{"compound": "monoclinic manganese hexafluorozirconate", "space_group": "C2/m, monoclinic", "method": "r²SCAN+U+rVV10", "number of 3d electrons per manganese atom in filled states": 5.1, "Mn 3d-band center vs. VBM (occupied states) [eV]": -1.71, "number of 4d electrons per zirconium atom in filled states": 1.5, "Zr 4d-band center vs. VBM (occupied states) [eV]": -5.29, "number of 2p electrons per fluorine atom in filled states": 5.6, "F 2p-band center vs. VBM (occupied states) [eV]": -4.23}
{"compound": "NaYGeO4", "space_group": "Pnma", "method": "r2SCAN", "number of 2p electrons per oxygen atom in filled states": 5.0, "O 2p-band center vs. VBM (occupied states) [eV]": -1.61}
{"compound": "trigonal TlHgUCl6 (thallium mercury uranium chloride)", "space_group": "P-31c, trigonal", "method": "r²SCAN+rVV10", "number of 5f electrons per uranium atom in filled states": 2.7, "U 5f-band center vs. VBM (occupied states) [eV]": -1.99, "number of 3p electrons per chlorine atom in filled states": 5.2, "Cl 3p-band center vs. VBM (occupied states) [eV]": -3.25}
{"compound": "tetragonal La2IrZnC (lanthanum iridium zinc carbide)", "space_group": "P4/mmm, tetragonal", "method": "r2SCAN", "number of 5d electrons per lanthanum atom in filled states": 2.2, "barycentre of the filled part of the La 5d band referenced to the Fermi energy [eV]": -2.34, "number of 4f electrons per lanthanum atom in filled states": 0.2, "barycentre of the filled part of the La 4f band referenced to the Fermi energy [eV]": -1.88, "number of 5d electrons per iridium atom in filled states": 7.5, "barycentre of the filled part of the Ir 5d band referenced to the Fermi energy [eV]": -3.18}
{"compound": "Rb4TeSe", "space_group": "P4/mmm", "method": "r²SCAN+rVV10", "number of 4p electrons per rubidium atom in filled states": 6.0, "Rb 4p-band center vs. VBM (occupied states) [eV]": -10.85, "number of 5s electrons per tellurium atom in filled states": 1.8, "Te 5s-band center vs. VBM (occupied states) [eV]": -8.63, "number of 5p electrons per tellurium atom in filled states": 5.4, "Te 5p-band center vs. VBM (occupied states) [eV]": -0.29}
{"compound": "orthorhombic Sc2Zn3Ge3 (scandium zinc germanide)", "space_group": "Pmmm, orthorhombic", "method": "r2SCAN", "number of 4p electrons per germanium atom in filled states": 3.2, "barycentre of the filled part of the Ge 4p band referenced to the Fermi energy [eV]": -3.61}
{"compound": "monoclinic La-In-Al compound La8In2Al", "space_group": "C2/m, monoclinic", "method": "r2SCAN", "number of 5p electrons per indium atom in filled states": 2.2, "barycentre of the filled part of the In 5p band referenced to the Fermi energy [eV]": -1.39, "number of 3p electrons per aluminum atom in filled states": 2.0, "barycentre of the filled part of the Al 3p band referenced to the Fermi energy [eV]": -1.41}
{"compound": "triclinic cadmium pyroborate", "space_group": "P-1, triclinic", "method": "r2SCAN", "number of 4d electrons per cadmium atom in filled states": 9.9, "Cd 4d-band center vs. VBM (occupied states) [eV]": -6.06, "number of 2p electrons per boron atom in filled states": 1.1, "B 2p-band center vs. VBM (occupied states) [eV]": -4.64, "number of 2p electrons per oxygen atom in filled states": 5.1, "O 2p-band center vs. VBM (occupied states) [eV]": -2.88}
{"compound": "orthorhombic Cr4AsP3", "space_group": "Pmm2, orthorhombic", "method": "r2SCAN", "number of 3p electrons per phosphorus atom in filled states": 3.8, "barycentre of the filled part of the P 3p band referenced to the Fermi energy [eV]": -3.82}
{"compound": "tetragonal Mg-Mn-Co compound MgMnCo", "space_group": "P4mm, tetragonal", "method": "r2SCAN", "number of 3d electrons per manganese atom in filled states": 5.8, "barycentre of the filled part of the Mn 3d band referenced to the Fermi energy [eV]": -2.22, "number of 3d electrons per cobalt atom in filled states": 8.0, "barycentre of the filled part of the Co 3d band referenced to the Fermi energy [eV]": -1.65}
{"compound": "Sr2AgGe2Si", "space_group": "Fmmm", "method": "r2SCAN", "number of 4d electrons per silver atom in filled states": 9.8, "barycentre of the filled part of the Ag 4d band referenced to the Fermi energy [eV]": -5.56, "number of 4s electrons per germanium atom in filled states": 1.5, "barycentre of the filled part of the Ge 4s band referenced to the Fermi energy [eV]": -8.93, "number of 4p electrons per germanium atom in filled states": 3.4, "barycentre of the filled part of the Ge 4p band referenced to the Fermi energy [eV]": -2.80}
{"compound": "rhombohedral Ca2PbNpO6 (calcium lead neptunium oxide)", "space_group": "R3, rhombohedral", "method": "r²SCAN+U", "number of 5f electrons per neptunium atom in filled states": 3.5, "Np 5f-band center vs. VBM (occupied states) [eV]": -1.75, "number of 2p electrons per oxygen atom in filled states": 4.9, "O 2p-band center vs. VBM (occupied states) [eV]": -2.40}
{"compound": "tetragonal Ca2Pd3Al4Si (calcium palladium aluminum silicide)", "space_group": "P-4m2, tetragonal", "method": "r2SCAN", "number of 4d electrons per palladium atom in filled states": 9.4, "barycentre of the filled part of the Pd 4d band referenced to the Fermi energy [eV]": -3.79, "number of 3p electrons per aluminum atom in filled states": 2.3, "barycentre of the filled part of the Al 3p band referenced to the Fermi energy [eV]": -3.09, "number of 3p electrons per silicon atom in filled states": 3.1, "barycentre of the filled part of the Si 3p band referenced to the Fermi energy [eV]": -3.64}
{"compound": "monoclinic La-Co-Al compound LaCoAl", "space_group": "P2_1/c, monoclinic", "method": "r2SCAN", "number of 3p electrons per aluminum atom in filled states": 2.1, "barycentre of the filled part of the Al 3p band referenced to the Fermi energy [eV]": -2.08}
{"compound": "orthorhombic La2PdPtGe4 (lanthanum palladium platinum germanide)", "space_group": "Amm2, orthorhombic", "method": "r2SCAN", "number of 5d electrons per lanthanum atom in filled states": 2.1, "barycentre of the filled part of the La 5d band referenced to the Fermi energy [eV]": -2.54, "number of 4f electrons per lanthanum atom in filled states": 0.2, "barycentre of the filled part of the La 4f band referenced to the Fermi energy [eV]": -1.80, "number of 4d electrons per palladium atom in filled states": 9.2, "barycentre of the filled part of the Pd 4d band referenced to the Fermi energy [eV]": -3.86}
{"compound": "Ba2MgAg", "space_group": "Cmcm", "method": "r2SCAN", "number of 5p electrons per barium atom in filled states": 6.0, "barycentre of the filled part of the Ba 5p band referenced to the Fermi energy [eV]": -14.48, "number of 4d electrons per silver atom in filled states": 9.9, "barycentre of the filled part of the Ag 4d band referenced to the Fermi energy [eV]": -4.81}
{"compound": "Rb2CoF5", "space_group": "Pmmm", "method": "r²SCAN+U", "number of 4p electrons per rubidium atom in filled states": 6.0, "Rb 4p-band center vs. VBM (occupied states) [eV]": -7.61, "number of 3d electrons per cobalt atom in filled states": 6.6, "Co 3d-band center vs. VBM (occupied states) [eV]": -4.35, "number of 2p electrons per fluorine atom in filled states": 5.7, "F 2p-band center vs. VBM (occupied states) [eV]": -2.01}
{"compound": "orthorhombic CsGeB3O7", "space_group": "Pna2_1, orthorhombic", "method": "r2SCAN", "number of 5p electrons per cesium atom in filled states": 6.0, "Cs 5p-band center vs. VBM (occupied states) [eV]": -5.54, "number of 4s electrons per germanium atom in filled states": 0.6, "Ge 4s-band center vs. VBM (occupied states) [eV]": -7.88, "number of 4p electrons per germanium atom in filled states": 1.0, "Ge 4p-band center vs. VBM (occupied states) [eV]": -4.53}
{"compound": "rhombohedral Ta3Mo(PO4)6", "space_group": "R3, rhombohedral", "method": "r²SCAN+U", "number of 5d electrons per tantalum atom in filled states": 2.3, "Ta 5d-band center vs. VBM (occupied states) [eV]": -6.47, "number of 4d electrons per molybdenum atom in filled states": 4.0, "Mo 4d-band center vs. VBM (occupied states) [eV]": -2.42, "number of 3p electrons per phosphorus atom in filled states": 1.0, "P 3p-band center vs. VBM (occupied states) [eV]": -6.95}
{"compound": "tetragonal Sr-Cu-In-Sn compound Sr2Cu3InSn4", "space_group": "P-4m2, tetragonal", "method": "r2SCAN", "number of 3d electrons per copper atom in filled states": 9.8, "barycentre of the filled part of the Cu 3d band referenced to the Fermi energy [eV]": -3.08, "number of 5s electrons per indium atom in filled states": 1.1, "barycentre of the filled part of the In 5s band referenced to the Fermi energy [eV]": -6.51, "number of 5p electrons per indium atom in filled states": 2.3, "barycentre of the filled part of the In 5p band referenced to the Fermi energy [eV]": -3.84}
{"compound": "orthorhombic Ba2AuO3 (barium gold oxide)", "space_group": "Cmcm, orthorhombic", "method": "r2SCAN", "number of 5p electrons per barium atom in filled states": 5.9, "Ba 5p-band center vs. VBM (occupied states) [eV]": -11.23, "number of 5d electrons per gold atom in filled states": 9.1, "Au 5d-band center vs. VBM (occupied states) [eV]": -3.34, "number of 2p electrons per oxygen atom in filled states": 5.3, "O 2p-band center vs. VBM (occupied states) [eV]": -1.91}
{"compound": "trigonal Hf-Cu-Zn-Al compound Hf2Cu4ZnAl", "space_group": "P-3m1, trigonal", "method": "r2SCAN", "number of 5d electrons per hafnium atom in filled states": 3.4, "barycentre of the filled part of the Hf 5d band referenced to the Fermi energy [eV]": -2.51, "number of 3d electrons per copper atom in filled states": 9.7, "barycentre of the filled part of the Cu 3d band referenced to the Fermi energy [eV]": -3.73, "number of 3d electrons per zinc atom in filled states": 9.9, "barycentre of the filled part of the Zn 3d band referenced to the Fermi energy [eV]": -7.40}
{"compound": "Tl2HgNpI6", "space_group": "R3", "method": "r²SCAN+U", "number of 5f electrons per neptunium atom in filled states": 3.9, "Np 5f-band center vs. VBM (occupied states) [eV]": -1.68, "number of 5p electrons per iodine atom in filled states": 5.2, "I 5p-band center vs. VBM (occupied states) [eV]": -1.48}
{"compound": "tetragonal Ba2PtSbN", "space_group": "P4/mmm, tetragonal", "method": "r²SCAN+rVV10", "number of 5p electrons per antimony atom in filled states": 4.4, "barycentre of the filled part of the Sb 5p band referenced to the Fermi energy [eV]": -1.48, "number of 2p electrons per nitrogen atom in filled states": 4.3, "barycentre of the filled part of the N 2p band referenced to the Fermi energy [eV]": -4.51}
{"compound": "orthorhombic Ca-Ni-Ag compound Ca2NiAg", "space_group": "Amm2, orthorhombic", "method": "r2SCAN", "number of 3d electrons per nickel atom in filled states": 9.2, "barycentre of the filled part of the Ni 3d band referenced to the Fermi energy [eV]": -1.08, "number of 4d electrons per silver atom in filled states": 9.9, "barycentre of the filled part of the Ag 4d band referenced to the Fermi energy [eV]": -5.30}
{"compound": "NaSbO2F2", "space_group": "P21/c", "method": "r2SCAN", "number of 2p electrons per fluorine atom in filled states": 5.7, "F 2p-band center vs. VBM (occupied states) [eV]": -3.07}
{"compound": "orthorhombic MgZnMnSiO6", "space_group": "Cmce, orthorhombic", "method": "r²SCAN+U", "number of 3d electrons per zinc atom in filled states": 9.9, "Zn 3d-band center vs. VBM (occupied states) [eV]": -4.34, "number of 3d electrons per manganese atom in filled states": 4.8, "Mn 3d-band center vs. VBM (occupied states) [eV]": -3.59, "number of 3p electrons per silicon atom in filled states": 0.9, "Si 3p-band center vs. VBM (occupied states) [eV]": -4.59}
{"compound": "orthorhombic Hg2CdTe2S", "space_group": "Cmc2_1, orthorhombic", "method": "r²SCAN+rVV10", "number of 5p electrons per tellurium atom in filled states": 4.9, "Te 5p-band center vs. VBM (occupied states) [eV]": -2.13, "number of 3p electrons per sulfur atom in filled states": 5.1, "S 3p-band center vs. VBM (occupied states) [eV]": -2.88}
{"compound": "La2Cu3", "space_group": "Cmce", "method": "r2SCAN", "number of 5d electrons per lanthanum atom in filled states": 2.5, "barycentre of the filled part of the La 5d band referenced to the Fermi energy [eV]": -1.88, "number of 4f electrons per lanthanum atom in filled states": 0.2, "barycentre of the filled part of the La 4f band referenced to the Fermi energy [eV]": -1.71, "number of 3d electrons per copper atom in filled states": 9.7, "barycentre of the filled part of the Cu 3d band referenced to the Fermi energy [eV]": -3.16}
{"compound": "tetragonal Ba-La-Ag compound BaLaAg2", "space_group": "P4/mmm, tetragonal", "method": "r2SCAN", "number of 5p electrons per barium atom in filled states": 6.0, "barycentre of the filled part of the Ba 5p band referenced to the Fermi energy [eV]": -14.39, "number of 5d electrons per lanthanum atom in filled states": 2.5, "barycentre of the filled part of the La 5d band referenced to the Fermi energy [eV]": -1.76, "number of 4f electrons per lanthanum atom in filled states": 0.1, "barycentre of the filled part of the La 4f band referenced to the Fermi energy [eV]": -1.76}
{"compound": "tetragonal C4H6HgN8", "space_group": "I4_1/a, tetragonal", "method": "r²SCAN+rVV10", "number of 5d electrons per mercury atom in filled states": 9.9, "Hg 5d-band center vs. VBM (occupied states) [eV]": -4.82, "number of 2p electrons per carbon atom in filled states": 2.7, "C 2p-band center vs. VBM (occupied states) [eV]": -4.27, "number of 2p electrons per nitrogen atom in filled states": 3.4, "N 2p-band center vs. VBM (occupied states) [eV]": -3.58}
{"compound": "hexagonal PGO", "space_group": "P-6, hexagonal", "method": "r2SCAN", "number of 4p electrons per germanium atom in filled states": 1.0, "Ge 4p-band center vs. VBM (occupied states) [eV]": -4.64, "number of 2p electrons per oxygen atom in filled states": 5.0, "O 2p-band center vs. VBM (occupied states) [eV]": -3.06}